Calculations on V5Mo (P-3m1) (-1.2% biaxial strain in the (0001) plane) with r2SCAN+D3(BJ)-ATM yield an electronic density of states near the Fermi level (within about 0.2 eV) of 1.379 states/eV per atom, a strain energy per atom of 2.055 meV/atom and a mean in-plane normal stress in the tension-positive convention of -1.847 GPa.

Calculations on triclinic Cu-Al compound CuAl₇ (P1̄, No. 2) (lattice parameters set to AgAl₇ values) with DFT (PBEsol) yield a bulk resistivity at room temperature of 7.2 μΩ·cm.